Computed values

NiCoSr [Imma] | r2SCAN | V/N 17.4 Å³/atom
Pt3Pr3Sb4 [I-43d] | r2SCAN | formation enthalpy -1.14 eV per atom
GaLiRb2As2 [Ibam] | r²SCAN+rVV10 | absolute value of the nuclear quadrupole coupling constant of lithium 0.116 MHz | highest-frequency Li NQR line 0.060 MHz | Vzz(Ga) 0.73 ×10²¹ V/m² | EFG asymmetry parameter η at the Ga site 0.76 | absolute value of the nuclear quadrupole coupling constant of gallium 3.00 MHz | highest-frequency Ga NQR line 1.64 MHz
WCoTeO6 [P21212] | r²SCAN+U+rVV10 | mean local plus induced spin moment per Co atom 3 Bohr magnetons
CaSc3Zn4 [P4/mmm] | r2SCAN | average Bader volume of Ca 13.6 Å^3 | average Bader volume of Sc 12.9 Å^3 | average Bader volume of Zn 26.2 Å^3
PdCu2Tl3Br8 [P-3m1] | r²SCAN+U+rVV10 | partial DOS of Tl 6s states at EF per eV and Tl atom 0.013 | partial DOS of Tl 6p states at EF per eV and Tl atom 0.013 | partial DOS of Cu 3d states at EF per eV and Cu atom 0.21 | partial DOS of Pd 4d states at EF per eV and Pd atom 1.08 | partial DOS of Br 4p states at EF per eV and Br atom 0.21
La3CrSe6 [Pnnm] | r²SCAN+rVV10 | formation enthalpy -1.98 eV per atom
C10H20MnO12 [P-1] | r²SCAN+U+rVV10 | Mn local moment 4.28 Bohr magnetons
Pt3PdSr2Sb4 [P-4m2] | r2SCAN | ρ 9.61 g cm⁻³
ZnAgPS4 [I-4] | r2SCAN | average Bader volume of Ag 21.3 Å^3 | average Bader volume of Zn 13.4 Å^3 | average Bader volume of P 10.5 Å^3 | average Bader volume of S 27.6 Å^3
PuZn2Tl2Te4 [C2/m] | HSE06 | computed band gap Eg 0.00 eV
RaTe2O6 [Cmcm] | r2SCAN | Vzz(Ra) -20.6 ×10²¹ V/m² | EFG asymmetry parameter η at the Ra site 0.03
Co2Ba2Ge2N [P-1] | r2SCAN | shear modulus μ 27.3 GPa | Young's modulus 69.8 GPa | Poisson's ratio 0.28 | ρ 6.10 g cm⁻³ | incompressibility K 50.3 GPa | universal anisotropic index 1.5
C12H12CoN2O6V2 [P-1] | r²SCAN+rVV10 shifted to the HSE06 gap | photon energy at which the direct absorption coefficient reaches 1 μm⁻¹ 3.16 eV | computed absorption onset energy minus bandgap 0.00 eV | photon energy at which the direct absorption coefficient reaches 10 μm⁻¹ 3.36 eV | α_direct at λ = 589 nm 0.00 per μm | maximum theoretical PV efficiency for a 0.5-micrometer-thick absorber (direct absorption only) 3.0 %
Ta2AuSe6 [C2/m] | r²SCAN+rVV10 | density of states at the Fermi level 0.31 per eV per atom
Pd2SbTe2 [P63/mmc] | r²SCAN+rVV10 | closest Pd–Te contact distance 2.70 Å | closest Pd–Sb contact distance 2.75 Å